Computed values

Calculations on the complex formed by a F atom occupying an O lattice site and a Mg atom occupying a Ti lattice site (F_O–Mg_Ti) in rutile TiO2 (charge 0, spin 1/2, about C1 symmetry, nucleus: Ti with 5 O at 1.81 to 2.06 Å and 1 F at 2.09 Å, 2.06 Å from the atom with the most spin) with DD-PBE0 on HSE06 geometries (remark: this charge is never the stable one) yield an isotropic hyperfine parameter a for ⁴⁷Ti of 3.33 MHz, an A_dip(⁴⁷Ti) (A∥ = A_iso + 2A_dip) of -0.22 MHz, an e²qQ/h of ⁴⁷Ti of 19.2 MHz and a Voronoi spin population of the atom of -0.023 electrons.